Crystal & Case & Theory & D(E) averaged from about 0.4 eV below to about 0.4 eV above E$_F$ [states/eV per atom] & DOS spin polarization near E$_F$ [%] & Total spin magnetic moment of the cell [μ_B] & Largest atomic spin magnetic moment [μ_B] \\
\hline
full-Heusler MnCo$_2$Si & Ge-for-Mn substitution, 1 in 8 & AM05 & 0.423 & 38.27 & 37.02 & 2.988 \\